Task: estimate the r²SCAN result for AlCoPt$_2$ (space group #139).
Answer: platinum 5d density of states at the Fermi energy per eV per platinum atom 0.14, cobalt 3d density of states at the Fermi energy per eV per cobalt atom 0.35 and aluminum 3p density of states at the Fermi energy per eV per aluminum atom 0.17

Task: estimate the r²SCAN result for HfNiSrS$_3$ (space group #11).
Answer: strontium 4d density of states at the Fermi energy per eV per strontium atom 0.057, nickel 3d density of states at the Fermi energy per eV per nickel atom 0.38, hafnium 5d density of states at the Fermi energy per eV per hafnium atom 0.21 and sulfur 3p density of states at the Fermi energy per eV per sulfur atom 0.056

Q: What does r²SCAN give for Rh3Pt4Cu2 (space group C2/m)?
A: The mean atomic volume is 14.0 Å3/atom.

Task: estimate the r²SCAN+rVV10 result for AgC$_{12}$N$_2$H$_8$Cl (space group #5).
Answer: Ag 4d orbital occupancy per atom 9.9, DOS-weighted average of E − E$_{VBM}$ over occupied Ag 4d states -2.26 eV, C 2p orbital occupancy per atom 2.6, DOS-weighted average of E − E$_{VBM}$ over occupied C 2p states -5.84 eV, N 2p orbital occupancy per atom 3.3 and DOS-weighted average of E − E$_{VBM}$ over occupied N 2p states -4.90 eV

Task: estimate the r²SCAN+rVV10 result for Bi$_3$SnK$_5$ (space group #14).
Answer: average partial charge on potassium by Bader partitioning 0.73 e, average partial charge on tin by Bader partitioning 0.14 e and average partial charge on bismuth by Bader partitioning -1.27 e

Q: What does r²SCAN+U give for Sr4Mn2O7 (space group P21/c)?
A: The ΔH$_f$ is -2.77 eV/atom.

Task: estimate the r²SCAN result for V3CrRu4 (space group Pmmm).
Answer: mean interband ε″ (800–2500 nm) 48

Task: estimate the r²SCAN+rVV10 result for Ag$_3$Sb$_2$F$_{18}$ (space group #14).
Answer: energy offset ΔE to the next same-spin valence band 0.17 eV

Q: What does r²SCAN give for Sn$_3$AuIr$_4$La$_2$ (space group #115)?
A: The unscreened plasma frequency is 3.18 eV, the Fermi-surface rms average of v$_F$ is 3.98 ×10⁵ m/s, the figure of merit ρ$_{0λ}$ is 21.1 ×10⁻¹⁶ Ω m², the ω$_p$,min is 2.00 eV, the maximum plasma frequency is 3.64 eV and the ρ$_{0λ}$ along the best axis is 16.7 ×10⁻¹⁶ Ω m².

Task: estimate the r²SCAN+rVV10 result for C$_{10}$H$_{22}$N$_4$S$_2$ (space group #14).
Answer: mean atomic volume 9.3 Å3/atom

Q: What does r²SCAN give for PbTh$_3$C$_2$ (space group #194)?
A: The ΔH$_f$ is -0.50 eV/atom.

Q: What does r²SCAN give for ZnTi$_2$HfN (space group #123)?
A: The hafnium 5d density of states at the Fermi energy per eV per hafnium atom is 0.62, the titanium 3d density of states at the Fermi energy per eV per titanium atom is 0.89, the zinc 3d density of states at the Fermi energy per eV per zinc atom is 0.020 and the nitrogen 2p density of states at the Fermi energy per eV per nitrogen atom is 0.035.

Task: estimate the r²SCAN result for the Mössbauer signal from 121Sb nuclei in PdNiLaSbAs (space group #129).
Answer: Sb IS vs. InSb 1.82 mm/s, antimony nuclear quadrupole coupling e²Qq -1.32 mm/s, V$_{zz}$(Sb) 3.00 ×10²¹ V/m² and η$_Q$(Sb) 0.00

Q: What does r²SCAN give for TaMn$_2$Ge (space group #139)?
A: The total magnetic moment per atom is 0.00 μ_B/atom.

Q: What does r²SCAN give for ZnCu$_3$Sr$_2$Sb$_4$ (space group #115)?
A: The unscreened plasma frequency is 4.64 eV, the Fermi-surface rms average of v$_F$ is 11.1 ×10⁵ m/s, the figure of merit ρ$_{0λ}$ is 28.7 ×10⁻¹⁶ Ω m², the ω$_p$,min is 0.71 eV, the maximum plasma frequency is 5.66 eV and the ρ$_{0λ}$ along the best axis is 19.5 ×10⁻¹⁶ Ω m².

Q: What does r²SCAN give for Li$_2$KAsS$_4$ (space group #121)?
A: The ΔH$_f$ is -1.00 eV/atom.

Q: What does r²SCAN give for Zn$_2$SrN$_2$ (space group #12)?
A: The effective mass of electrons is 0.15 mₑ.

Task: estimate the r²SCAN result for Pd5Bi2 (space group C2/m).
Answer: ρλ along the worst axis 28.6 ×10⁻¹⁶ Ω m²

Task: estimate the r²SCAN+rVV10 result for ordered BaTe$_{0.2}$Se$_{0.8}$ (space group #71).
Answer: incompressibility 38 GPa

Q: What does r²SCAN+rVV10 shifted to the HSE06 gap give for BiTlRb$_2$ (space group #11)?
A: The computed onset–gap separation (E$_{onset}$ − E$_{gap}$) is 0.06 eV, the direct optical absorption onset E$_{onset}$ at 10 μm⁻¹ is 1.12 eV, the 589 nm absorption coefficient due to k-conserving transitions is 32 per μm and the photovoltaic efficiency limit of a 0.5 μm film from direct optical transitions is 17.2 %.

Q: What does r²SCAN+rVV10 give for PtSe2O5 (space group C2/c)?
A: The incompressibility is 28 GPa.

Task: estimate the r²SCAN result for ScSbO$_4$ (space group #15).
Answer: effective mass of electrons 0.49 mₑ

Task: estimate the r²SCAN+rVV10 result for C$_{13}$H$_{16}$Ru (space group #2).
Answer: electron effective mass along a direction 15° from [11$\bar{1}$] 5.3 mₑ, effective mass of electrons at an angle of 21° to the crystallographic b axis 10 mₑ and electron effective mass along a direction 18° from [101] 15 mₑ

Q: What does r²SCAN+rVV10 give for C$_{15}$H$_{19}$NO$_3$S (space group #2)?
A: The electron effective mass along a direction 22° from [110] is 3.4 mₑ, the electron effective mass along a direction 9° from [101] is 4.1 mₑ and the electron effective mass along a direction 6° from [1$\bar{1}$$\bar{1}$] is 15 mₑ.

Task: estimate the r²SCAN+rVV10 result for Pu$_2$PaTl$_2$S$_6$ (space group #12).
Answer: effective hole mass parallel to b 36 mₑ

Q: What does r²SCAN give for Zr5AgIn3 (space group P63/mcm)?
A: The ρλ along the worst axis is 31.6 ×10⁻¹⁶ Ω m².

Task: estimate the r²SCAN+rVV10 result for K2CaMgP2 (space group Ibam).
Answer: closest Mg–P contact distance 2.66 Å, closest Ca–P contact distance 2.83 Å and closest K–P contact distance 3.29 Å

Q: What does r²SCAN give for In3Sn (space group Fm-3m)?
A: The average partial charge on indium by Bader partitioning is 0.06 e and the average partial charge on tin by Bader partitioning is -0.19 e.

Task: estimate the r²SCAN result for LiYb2InGe2 (space group Pnma).
Answer: N(E$_F$) 0.16 per eV per atom

Q: What does r²SCAN give for RhRuCr$_4$ (space group #216)?
A: The N(E$_F$) is 0.72 per eV per atom.

Q: What does r²SCAN give for CaNiGa (space group Pnma)?
A: The imaginary part of the dielectric constant due to interband transitions at 3 eV is 9.2 and the imaginary part of the dielectric constant due to interband transitions at 5 eV is 4.4.

Task: estimate the r²SCAN+U result for SnCoBiO$_5$ (space group #15).
Answer: Bi 6s orbital occupancy per atom 1.9, DOS-weighted average of E − E$_{VBM}$ over occupied Bi 6s states -8.76 eV, Bi 6p orbital occupancy per atom 1.2, DOS-weighted average of E − E$_{VBM}$ over occupied Bi 6p states -3.76 eV, Co 3d orbital occupancy per atom 6.8 and DOS-weighted average of E − E$_{VBM}$ over occupied Co 3d states -4.41 eV